Pt₂Sc₂La₂O (I4/mmm, No. 139) / r2SCAN / plasma frequency: 3.52 eV / rms Fermi velocity: 4.02 ×10⁵ m/s / resistivity times mean free path: 16.8 ×10⁻¹⁶ Ω m² / lowest plasma frequency: 3.34 eV / highest plasma frequency: 3.61 eV / resistivity times mean free path along best axis: 16.6 ×10⁻¹⁶ Ω m²
Co₂₁Sc₂B₆ (Fm-3m, No. 225) / r2SCAN / plasma frequency: 2.87 eV / rms Fermi velocity: 1.91 ×10⁵ m/s / resistivity times mean free path: 15.2 ×10⁻¹⁶ Ω m² / spin polarisation of current: 56 %
SnV₆As (Pm-3, No. 200) / r2SCAN / plasma frequency: 3.07 eV / rms Fermi velocity: 2.64 ×10⁵ m/s / resistivity times mean free path: 15.3 ×10⁻¹⁶ Ω m²
Sr3Pt3Zn (Cmcm) / r2SCAN / plasma frequency: 3.26 eV / rms Fermi velocity: 5.04 ×10⁵ m/s / resistivity times mean free path: 24.8 ×10⁻¹⁶ Ω m² / lowest plasma frequency: 2.85 eV / highest plasma frequency: 3.44 eV / resistivity times mean free path along best axis: 21.7 ×10⁻¹⁶ Ω m²